DFT results

Calculations on the recoil ejection of HfF from the surface of fluorinated monoclinic HfO₂(1̄11) at a coverage of 18.3 F nm⁻² (kick along the outward normal to the group HfF as a whole with ligands that it shared with its neighbours, which has 4 Hf-O, 3 Hf-F and 1 F-Hf bonds to the surface and whose Hf lies 2.72 Å below the highest atom, 1.31 nm² cell at 0 K, one trajectory after a recoil of 22.25 eV) with r2SCAN molecular dynamics (remark: may be off, as the trajectory didn't conserve energy well) yield a gain in potential energy (at 247.39 fs) of 14.61 eV, a gain in potential energy (at 285.38 fs) of 13.64 eV, a gain in potential energy (at 327 fs) of 14.61 eV and a gain in potential energy (at 367.49 fs) of 15.36 eV.